When Ba2SrIn2O6 (barium strontium indium oxide) (space group I4/mmm) is calculated with r²SCAN, the Sr quadrupolar coupling magnitude is 24.2 MHz, the highest-frequency Sr NQR line is 4.03 MHz, the Vzz(In) is 6.50 ×10²¹ V/m², the EFG asymmetry parameter η at the In site is 0.00, the In quadrupolar coupling magnitude is 121 MHz and the highest-frequency In NQR line is 20.2 MHz.

When the Ba-Th-Mg-Bi compound Ba2ThMg2Bi4 (space group C2/m) is calculated with r2SCAN+rVV10, the Th quadrupolar coupling magnitude is 709 MHz, the highest-frequency Th NQR line is 196 MHz, the Vzz(Mg) is 0.48 ×10²¹ V/m², the EFG asymmetry parameter η at the Mg site is 0.37, the Mg quadrupolar coupling magnitude is 2.29 MHz and the highest-frequency Mg NQR line is 0.669 MHz.

We ran r2SCAN+rVV10 on K3La3SnS8 (space group R-3m) and found that its La quadrupolar coupling magnitude is 52.3 MHz, its highest-frequency La NQR line is 11.1 MHz, its Vzz(Sn) is -0.87 ×10²¹ V/m² and its EFG asymmetry parameter η at the Sn site is 0.00.

When Ra2Lu(BO3)2Cl (space group P21/m) is calculated with r²SCAN, the Cl quadrupolar coupling magnitude is 2.26 MHz and the highest-frequency Cl NQR line is 1.28 MHz.

We ran r²SCAN on the V-Ru-In compound V2Ru3In (space group P4/mmm) and found that its In quadrupolar coupling magnitude is 116 MHz and its highest-frequency In NQR line is 19.3 MHz.

When GdPaMn4Si4 (gadolinium protactinium manganese silicide) (space group P4/mmm) is calculated with r²SCAN, the Mn quadrupolar coupling magnitude is 14.0 MHz and the highest-frequency Mn NQR line is 3.93 MHz.

When the La-Ru-In compound La2Ru2In (space group Immm) is calculated with r²SCAN, the Ru quadrupolar coupling magnitude is 11.0 MHz, the highest-frequency Ru NQR line is 3.21 MHz, the Vzz(In) is 16.2 ×10²¹ V/m², the EFG asymmetry parameter η at the In site is 0.49, the In quadrupolar coupling magnitude is 303 MHz and the highest-frequency In NQR line is 49.5 MHz.

When Ca2Rh4IrB4 (calcium rhodium iridium boride) (space group Fmmm) is calculated with r²SCAN, the B quadrupolar coupling magnitude is 0.889 MHz and the highest-frequency B NQR line is 0.511 MHz.

When HfCoGe2 (hafnium cobalt germanide) (space group P4/nmm) is calculated with r²SCAN, the Co quadrupolar coupling magnitude is 18.8 MHz and the highest-frequency Co NQR line is 3.69 MHz.

When the Ca-Cu-In compound CaCuIn (space group Pnma) is calculated with r²SCAN, the Cu quadrupolar coupling magnitude is 20.8 MHz, the highest-frequency Cu NQR line is 10.5 MHz, the Vzz(In) is -7.09 ×10²¹ V/m², the EFG asymmetry parameter η at the In site is 0.73, the In quadrupolar coupling magnitude is 132 MHz and the highest-frequency In NQR line is 21.1 MHz.

When KVO2(SO4)·H2O (space group P212121) is calculated with r²SCAN, the V quadrupolar coupling magnitude is 5.09 MHz, the highest-frequency V NQR line is 1.06 MHz, the Vzz(S) is 2.98 ×10²¹ V/m², the EFG asymmetry parameter η at the S site is 0.98, the S quadrupolar coupling magnitude is 5.00 MHz and the highest-frequency S NQR line is 2.87 MHz.

We ran r²SCAN on Bi2MgO5 (bismuth magnesium oxide) (space group Cmcm) and found that its Mg quadrupolar coupling magnitude is 5.38 MHz and its highest-frequency Mg NQR line is 1.55 MHz.

We ran r²SCAN on Ba2SrNbO6 (barium strontium niobium oxide) (space group P21/c) and found that its Sr quadrupolar coupling magnitude is 17.8 MHz, its highest-frequency Sr NQR line is 2.85 MHz, its Vzz(Nb) is -1.83 ×10²¹ V/m², its EFG asymmetry parameter η at the Nb site is 0.85, its Nb quadrupolar coupling magnitude is 14.2 MHz and its highest-frequency Nb NQR line is 2.22 MHz.

We ran r2SCAN+rVV10 on Tl3La2ScS6 (thallium lanthanum scandium sulfide) (space group C2/m) and found that its Sc quadrupolar coupling magnitude is 4.69 MHz and its highest-frequency Sc NQR line is 1.00 MHz.

We ran r²SCAN on the La-Pd-Cu-In compound La3PdCu2In3 (space group P-62m) and found that its Pd quadrupolar coupling magnitude is 33.0 MHz, its highest-frequency Pd NQR line is 9.89 MHz, its Vzz(Cu) is 6.64 ×10²¹ V/m², its EFG asymmetry parameter η at the Cu site is 0.00, its Cu quadrupolar coupling magnitude is 35.3 MHz and its highest-frequency Cu NQR line is 17.7 MHz.

We ran r²SCAN on Ba4ZrTi3O12 (barium zirconium titanium oxide) (space group I4mm) and found that its Zr quadrupolar coupling magnitude is 9.99 MHz and its highest-frequency Zr NQR line is 3.00 MHz.

We ran r²SCAN on Ra3In2MoO9 (radium indium molybdenum oxide) (space group P-3m1) and found that its Mo quadrupolar coupling magnitude is 1.08 MHz and its highest-frequency Mo NQR line is 0.324 MHz.

We ran r²SCAN on Ca2Zn4AlGe3 (calcium zinc aluminum germanide) (space group P-4m2) and found that its Al quadrupolar coupling magnitude is 11.4 MHz and its highest-frequency Al NQR line is 3.41 MHz.

When NiTiF6 (space group R-3) is calculated with r2SCAN+U, the Ti quadrupolar coupling magnitude is 2.13 MHz, the highest-frequency Ti NQR line is 0.456 MHz, the Vzz(F) is 9.33 ×10²¹ V/m² and the EFG asymmetry parameter η at the F site is 0.18.

We ran r²SCAN on Rb2KGa3F12 (rubidium potassium gallium fluoride) (space group R-3m) and found that its K quadrupolar coupling magnitude is 3.41 MHz, its highest-frequency K NQR line is 1.70 MHz, its Vzz(Ga) is -9.98 ×10²¹ V/m², its EFG asymmetry parameter η at the Ga site is 0.04, its Ga quadrupolar coupling magnitude is 41.3 MHz and its highest-frequency Ga NQR line is 20.6 MHz.

When ScCoCuSi2 (space group I-4m2) is calculated with r²SCAN, the Co quadrupolar coupling magnitude is 25.3 MHz, the highest-frequency Co NQR line is 5.42 MHz, the Vzz(Cu) is 0.20 ×10²¹ V/m², the EFG asymmetry parameter η at the Cu site is 0.00, the Cu quadrupolar coupling magnitude is 1.08 MHz and the highest-frequency Cu NQR line is 0.539 MHz.

We ran r²SCAN on Sc6CrSb2 (scandium chromium antimonide) (space group P-62m) and found that its Sb quadrupolar coupling magnitude is 20.4 MHz and its highest-frequency Sb NQR line is 6.11 MHz.

When MgHf3Zr2N6 (magnesium hafnium zirconium nitride) (space group C2/m) is calculated with r²SCAN, the Zr quadrupolar coupling magnitude is 2.60 MHz and the highest-frequency Zr NQR line is 0.778 MHz.

When the Hf-Ti-Rh compound Hf2TiRh (space group P4/mmm) is calculated with r²SCAN, the Ti quadrupolar coupling magnitude is 20.4 MHz, the highest-frequency Ti NQR line is 4.37 MHz, the Vzz(Rh) is 9.33 ×10²¹ V/m² and the EFG asymmetry parameter η at the Rh site is 0.00.

We ran r²SCAN on Sc2SbN (space group P4/nmm) and found that its N quadrupolar coupling magnitude is 0.495 MHz and its highest-frequency N NQR line is 0.371 MHz.

We ran r²SCAN on the Hf-Nb-Sn compound Hf2NbSn (space group P4/mmm) and found that its Nb quadrupolar coupling magnitude is 84.8 MHz, its highest-frequency Nb NQR line is 14.1 MHz, its Vzz(Sn) is -4.38 ×10²¹ V/m² and its EFG asymmetry parameter η at the Sn site is 0.00.

When the Ca-Ni-Rh-Zn compound Ca2NiRhZn (space group Imm2) is calculated with r²SCAN, the Zn quadrupolar coupling magnitude is 22.6 MHz and the highest-frequency Zn NQR line is 6.39 MHz.

We ran r²SCAN on the Mn-Pd-Au compound MnPd2Au9 (space group P4/mmm) and found that its Pd quadrupolar coupling magnitude is 3.65 MHz and its highest-frequency Pd NQR line is 1.09 MHz.

We ran r²SCAN on the Ba-Sr-Ca compound Ba3Sr2Ca2 (space group C2/m) and found that its Ca quadrupolar coupling magnitude is 1.02 MHz and its highest-frequency Ca NQR line is 0.218 MHz.

We ran r²SCAN on ErBi2O4I (space group P4/mmm) and found that its O quadrupolar coupling magnitude is 3.91 MHz, its highest-frequency O NQR line is 1.07 MHz, its Vzz(I) is 15.3 ×10²¹ V/m², its EFG asymmetry parameter η at the I site is 0.00, its I quadrupolar coupling magnitude is 254 MHz and its highest-frequency I NQR line is 76.2 MHz.

We ran r2SCAN+rVV10 on C4H10N8NiS2 (space group C2/c) and found that its S quadrupolar coupling magnitude is 36.3 MHz and its highest-frequency S NQR line is 18.6 MHz.

When KSrBeCl5 (potassium strontium beryllium chloride) (space group C2/c) is calculated with r2SCAN+rVV10, the Sr quadrupolar coupling magnitude is 53.8 MHz, the highest-frequency Sr NQR line is 8.84 MHz, the Vzz(Be) is 0.024 ×10²¹ V/m², the EFG asymmetry parameter η at the Be site is 0.40, the Be quadrupolar coupling magnitude is 0.030 MHz and the highest-frequency Be NQR line is 0.016 MHz.